DFT results

SevenNet-0 (machine-learned potential) run on ZrGa3 (C2/m), V_Zr⁰, Zr-rich environment, 32 atoms per supercell finished: formation energy = 2.3 eV
PBEsol run on MgZn2Te3 (Imm2), (1 0 0) facet, 6.5 Å thick film finished: electron affinity = 3.7 eV
revPBE run on GaAlBAs3 (P3m1), (11-20) facet, 9.6 Å thick film finished: electron affinity = 4.2 eV
PBEsol run on Zr4CN3 (C2/m), (0 1 0) facet, 8.0 Å thick film finished: density of states within about 0.2 eV of the Fermi level = 0.571 states/eV per atom